Computed values

r²SCAN+rVV10 predicts that the (010) surface of GdFeSc30Te16Se32 (space group Pmm2) has a γ_surf of 0.5 J m⁻². r2SCAN predicts that a (101̄1)-oriented rhombohedral Al13 Fe3 surface (space group R3c, rhombohedral) (no spin) has a γ_surf of 1.4 J m⁻². r2SCAN gives a (301)-oriented tetragonal Ge1 Pt7 surface (space group I4̄2m, tetragonal) a γ_surf of 1.6 J m⁻². r²SCAN+rVV10 gives a (112̄0)-oriented rhombohedral As1 In1 Se4 Zn4 surface (space group R3m, rhombohedral) a γ_surf of 0.5 J m⁻². r²SCAN+rVV10 predicts that the (101) surface of Hf2Zr4AgHg (space group Pmmm) has a γ_surf of 2.2 J m⁻². r2SCAN gives a (1̄11)-oriented triclinic ordered TiGe₀.₁₂₅Si₀.₈₇₅ surface (space group P1̄, triclinic) a γ_surf of 1.5 J m⁻². r²SCAN+rVV10 gives the (0001) surface of GaGe2Te (space group P-3m1) a γ_surf of 0.1 J m⁻². r2SCAN gives a (102)-oriented tetragonal Ga2 Li1 N4 P1 surface (space group I4̄, tetragonal) a γ_surf of 2.1 J m⁻². r2SCAN gives a (100)-oriented tetragonal O5 S1 Sn1 surface (space group P4₁22, tetragonal) (remark: may be polar) a γ_surf of 1.2 J m⁻². r2SCAN predicts that a (301)-oriented tetragonal Cs1 Lu1 O2 surface (space group I4̄2d, tetragonal) has a γ_surf of 1.0 J m⁻². r2SCAN gives a (210)-oriented cubic Ru1 S1 Se1 surface (space group P2₁3, cubic) (remark: may be polar) a γ_surf of 1.5 J m⁻². r2SCAN predicts that a (001)-oriented triclinic Ag2 Li3 Mg3 Na4 Te8 surface (space group P1, triclinic) has a γ_surf of 0.3 J m⁻². r²SCAN+rVV10 predicts that a (111)-oriented tetragonal As1 Ni1 Rh1 surface (space group P4/nmm, tetragonal) (no spin) has a γ_surf of 1.7 J m⁻². r²SCAN+rVV10 predicts that a (111)-oriented antifluorite beryllium carbide surface has a γ_surf of 1.7 J m⁻². r2SCAN gives a (101̄3)-oriented hexagonal Al1 Pt2 Y1 surface (space group P6₃/mmc, hexagonal) a γ_surf of 1.5 J m⁻². r2SCAN predicts that a (310)-oriented monoclinic Hf9 N12 Sc1 surface (space group P2/m, monoclinic) has a γ_surf of 1.5 J m⁻².